Simulation summary

Task: estimate the HSE03 result for TaAs (space group I41md) (-2.25% biaxial strain in the (001) plane).
Answer: computed band gap 0.0 eV

Task: estimate the PBE+D3(BJ) result for ordered W0.75Mo0.25Se2 (space group Imm2) (-1.6% biaxial strain in the (010) plane).
Answer: computed band gap 0.9 eV

Q: What does DFT-PBEsol give for TaSbO5 (space group I4mm) (at 6 GPa)?
A: The computed band gap is 2.1 eV.

Q: What does DFT-HSE06 give for β-WSi2?
A: The computed band gap is 0.4 eV.
In the lab, WSi2 (hexagonal, P6222) shows a band gap of 0.4 eV (film, resistivity vs temperature).

Q: What does DFT-r2SCAN give for AgOsYLu (space group F-43m)?
A: The computed band gap is 0.0 eV.

Task: estimate the HSE06+D3(BJ)-ATM result for akimotoite (MgSiO3) (+1.5% biaxial strain in the (0001) plane).
Answer: computed band gap 7.6 eV
In experiments on unstrained MgSiO3 (enstatite, Pbca), the band gap is 8.8 eV (300 K, normal-incidence specular reflectance).

Q: What does rSCAN give for SnNbS2 (space group P63/mmc) (at 6 GPa)?
A: The computed band gap is 0.0 eV.

Task: estimate the HSE06@PBE result for defect chalcopyrite Ga2CdTe4 (-1% biaxial strain in the (100) plane).
Answer: computed band gap 1.7 eV

Task: estimate the GW (G0W0 from PBE) result for quartz-type BeF2 (space group P3121).
Answer: computed band gap 12.8 eV

Q: What does rev-vdW-DF2 give for BiZn2Br (space group P3m1)?
A: The computed band gap is 0.0 eV.

Q: What does PBE+rVV10L give for In2PAs (space group Ima2) (remark: doubtful: the gap is so narrow that the bands may be crossed or inverted)?
A: The computed band gap is 0.0 eV.

Task: estimate the DFT (LDA) result for SnHfS2Se2 (space group P3m1) (+1% biaxial strain in the (0001) plane).
Answer: computed band gap 0.2 eV